Calculated properties

InZn₂ in Cmcm, #63
functional: DFT (PBEsol)
remark: doubtful
volume: 18 Å³/atom